DFT results

formula, space group, functional, result
Hf₂TiPd₄Sb₄, I-42m, r2SCAN, field gradient Vzz (Hf) -3.14 ×10²¹ V/m²; field gradient's asymmetry (Hf) 0.00; quadrupole coupling size (Hf) 256 MHz; highest NQR line (Hf) 54.8 MHz; field gradient Vzz (Ti) -0.86 ×10²¹ V/m²; field gradient's asymmetry (Ti) 0.00
barium hexaselenodiphosphate(IV), R-3, r2SCAN+rVV10, field gradient Vzz (Se) 43.5 ×10²¹ V/m²; field gradient's asymmetry (Se) 0.09
Y₆GeC₂S₃, C2/m, r2SCAN, field gradient Vzz (Ge) 7.54 ×10²¹ V/m²; field gradient's asymmetry (Ge) 0.44; quadrupole coupling size (Ge) 35.7 MHz; highest NQR line (Ge) 5.86 MHz; field gradient Vzz (C) 0.35 ×10²¹ V/m²; field gradient's asymmetry (C) 0.50
Y6PtBi2, P-62m, r2SCAN+rVV10, field gradient Vzz (Bi) -6.99 ×10²¹ V/m²; field gradient's asymmetry (Bi) 0.00; quadrupole coupling size (Bi) 71.3 MHz; highest NQR line (Bi) 11.9 MHz
NdRh₂Si₂, I4/mmm, r2SCAN, field gradient Vzz (Rh) -2.44 ×10²¹ V/m²; field gradient's asymmetry (Rh) 0.00; field gradient Vzz (Si) 1.57 ×10²¹ V/m²; field gradient's asymmetry (Si) 0.00
Hf₂Rh₃Pd₃, Pmmm, r2SCAN, field gradient Vzz (Hf) 1.73 ×10²¹ V/m²; field gradient's asymmetry (Hf) 0.82; quadrupole coupling size (Hf) 141 MHz; highest NQR line (Hf) 28.0 MHz
In₇Te, Fm-3m, r2SCAN, field gradient Vzz (Te) 0.00 ×10²¹ V/m²
CaSc₃Pd₄, P4/mmm, r2SCAN, field gradient Vzz (Ca) -2.64 ×10²¹ V/m²; field gradient's asymmetry (Ca) 0.00; quadrupole coupling size (Ca) 2.60 MHz; highest NQR line (Ca) 0.558 MHz
CaMgTi₂O₆, C2/c, r2SCAN, field gradient Vzz (Ca) 2.71 ×10²¹ V/m²; field gradient's asymmetry (Ca) 0.85; quadrupole coupling size (Ca) 2.68 MHz; highest NQR line (Ca) 0.529 MHz; field gradient Vzz (Mg) -0.62 ×10²¹ V/m²; field gradient's asymmetry (Mg) 0.16
LaNi₂GeAs, P4/nmm, r2SCAN, field gradient Vzz (La) 2.85 ×10²¹ V/m²; field gradient's asymmetry (La) 0.00; quadrupole coupling size (La) 14.2 MHz; highest NQR line (La) 3.04 MHz; field gradient Vzz (Ge) -10.8 ×10²¹ V/m²; field gradient's asymmetry (Ge) 0.00
ordered MgIn₃.₇₅Ga₀.₂₅, P4/mmm, r2SCAN, field gradient Vzz (Ga) 0.47 ×10²¹ V/m²; field gradient's asymmetry (Ga) 0.00; quadrupole coupling size (Ga) 1.96 MHz; highest NQR line (Ga) 0.981 MHz
Ba2CoIrGa6, R-3m, r2SCAN, field gradient Vzz (Ba) -5.15 ×10²¹ V/m²; field gradient's asymmetry (Ba) 0.00; quadrupole coupling size (Ba) 29.4 MHz; highest NQR line (Ba) 14.7 MHz; field gradient Vzz (Co) 0.88 ×10²¹ V/m²; field gradient's asymmetry (Co) 0.00
Pt₄AuIn, P2₁/m, r2SCAN, field gradient Vzz (In) -3.88 ×10²¹ V/m²; field gradient's asymmetry (In) 0.26; quadrupole coupling size (In) 72.4 MHz; highest NQR line (In) 12.0 MHz
Li3Y3PuSe8, R-3m, r2SCAN+rVV10, field gradient Vzz (Li) 0.018 ×10²¹ V/m²; field gradient's asymmetry (Li) 0.12; quadrupole coupling size (Li) 0.018 MHz; highest NQR line (Li) 0.009 MHz; field gradient Vzz (Y) 1.06 ×10²¹ V/m²; field gradient's asymmetry (Y) 0.49
ordered K₀.₅Na₀.₅LiSO₄, P2₁2₁2₁, r2SCAN, field gradient Vzz (K) 1.21 ×10²¹ V/m²; field gradient's asymmetry (K) 0.89; quadrupole coupling size (K) 1.76 MHz; highest NQR line (K) 0.992 MHz; field gradient Vzz (Na) 0.79 ×10²¹ V/m²; field gradient's asymmetry (Na) 0.98
chromium(III) tantalate, P2₁/c, r2SCAN+U, field gradient Vzz (Cr) -0.84 ×10²¹ V/m²; field gradient's asymmetry (Cr) 0.87; quadrupole coupling size (Cr) 3.05 MHz; highest NQR line (Cr) 1.71 MHz; field gradient Vzz (Ta) -23.9 ×10²¹ V/m²; field gradient's asymmetry (Ta) 0.05
YNi₂Ge, R-3m, r2SCAN, field gradient Vzz (Y) -8.07 ×10²¹ V/m²; field gradient's asymmetry (Y) 0.00; field gradient Vzz (Ni) 4.15 ×10²¹ V/m²; field gradient's asymmetry (Ni) 0.00; quadrupole coupling size (Ni) 16.3 MHz; highest NQR line (Ni) 8.13 MHz
vacancy-ordered double perovskite rubidium hexabromostannate(IV), -, r2SCAN+rVV10, field gradient Vzz (Rb) 0.00 ×10²¹ V/m²; field gradient Vzz (Sn) 0.00 ×10²¹ V/m²; field gradient Vzz (Br) 35.4 ×10²¹ V/m²; field gradient's asymmetry (Br) 0.00; quadrupole coupling size (Br) 264 MHz; highest NQR line (Br) 132 MHz
CoRhPd₄, C2/m, r2SCAN, field gradient Vzz (Co) 1.61 ×10²¹ V/m²; field gradient's asymmetry (Co) 0.41; quadrupole coupling size (Co) 16.3 MHz; highest NQR line (Co) 3.43 MHz; field gradient Vzz (Rh) -0.64 ×10²¹ V/m²; field gradient's asymmetry (Rh) 0.33
BaCdOTe, P6₃mc, r2SCAN+rVV10, field gradient Vzz (O) 6.92 ×10²¹ V/m²; field gradient's asymmetry (O) 0.00; quadrupole coupling size (O) 4.28 MHz; highest NQR line (O) 1.29 MHz; field gradient Vzz (Te) -6.94 ×10²¹ V/m²; field gradient's asymmetry (Te) 0.00
Y₃AsP₂, P-3m1, r2SCAN, field gradient Vzz (As) 0.47 ×10²¹ V/m²; field gradient's asymmetry (As) 0.00; quadrupole coupling size (As) 3.52 MHz; highest NQR line (As) 1.76 MHz; field gradient Vzz (P) -0.13 ×10²¹ V/m²; field gradient's asymmetry (P) 0.00
C₁₄H₁₅ClN₂O, P-1, r2SCAN+rVV10, field gradient Vzz (O) -16.4 ×10²¹ V/m²; field gradient's asymmetry (O) 0.95; quadrupole coupling size (O) 10.2 MHz; highest NQR line (O) 2.71 MHz; field gradient Vzz (Cl) 2.67 ×10²¹ V/m²; field gradient's asymmetry (Cl) 0.61
TlSbO2, C2/c, r2SCAN+rVV10, field gradient Vzz (O) 6.53 ×10²¹ V/m²; field gradient's asymmetry (O) 0.69; quadrupole coupling size (O) 4.04 MHz; highest NQR line (O) 1.12 MHz
Rh₃CuGa₂, P-3m1, r2SCAN, field gradient Vzz (Cu) -0.30 ×10²¹ V/m²; field gradient's asymmetry (Cu) 0.00; quadrupole coupling size (Cu) 1.59 MHz; highest NQR line (Cu) 0.793 MHz; field gradient Vzz (Ga) 1.25 ×10²¹ V/m²; field gradient's asymmetry (Ga) 0.00
BaLa₅Zn₆, Cmmm, r2SCAN, field gradient Vzz (Ba) 1.13 ×10²¹ V/m²; field gradient's asymmetry (Ba) 0.80; quadrupole coupling size (Ba) 6.46 MHz; highest NQR line (Ba) 3.56 MHz
Li2ThBr6, P-31m, r2SCAN+rVV10, field gradient Vzz (Li) -0.006 ×10²¹ V/m²; field gradient's asymmetry (Li) 0.00; quadrupole coupling size (Li) 0.0054 MHz; highest NQR line (Li) 0.0027 MHz; field gradient Vzz (Th) 10.6 ×10²¹ V/m²; field gradient's asymmetry (Th) 0.00
K₂Cu(CO₃)(PO₄), P-1, r2SCAN, field gradient Vzz (Cu) -17.1 ×10²¹ V/m²; field gradient's asymmetry (Cu) 0.04; quadrupole coupling size (Cu) 90.9 MHz; highest NQR line (Cu) 45.5 MHz; field gradient Vzz (C) 2.75 ×10²¹ V/m²; field gradient's asymmetry (C) 0.59
vanadium(IV) fluoride, P2₁/c, r2SCAN+U+rVV10, field gradient Vzz (V) -3.92 ×10²¹ V/m²; field gradient's asymmetry (V) 0.05; quadrupole coupling size (V) 4.93 MHz; highest NQR line (V) 1.06 MHz
Ti₅Si₂As, I4/mcm, r2SCAN, field gradient Vzz (Si) 2.45 ×10²¹ V/m²; field gradient's asymmetry (Si) 0.56; field gradient Vzz (As) 4.42 ×10²¹ V/m²; field gradient's asymmetry (As) 0.00; quadrupole coupling size (As) 33.2 MHz; highest NQR line (As) 16.6 MHz
La₄SnBiN, Cmcm, r2SCAN+rVV10, field gradient Vzz (Sn) -4.18 ×10²¹ V/m²; field gradient's asymmetry (Sn) 0.67; field gradient Vzz (Bi) 9.22 ×10²¹ V/m²; field gradient's asymmetry (Bi) 0.32; quadrupole coupling size (Bi) 94.1 MHz; highest NQR line (Bi) 15.5 MHz
LaNi3Zn9, C2/m, r2SCAN, field gradient Vzz (La) 11.9 ×10²¹ V/m²; field gradient's asymmetry (La) 0.35; quadrupole coupling size (La) 59.4 MHz; highest NQR line (La) 12.6 MHz
NaPbClF2, Cmcm, r2SCAN, field gradient Vzz (Na) 1.21 ×10²¹ V/m²; field gradient's asymmetry (Na) 0.17; quadrupole coupling size (Na) 3.05 MHz; highest NQR line (Na) 1.53 MHz; field gradient Vzz (Pb) -7.87 ×10²¹ V/m²; field gradient's asymmetry (Pb) 0.10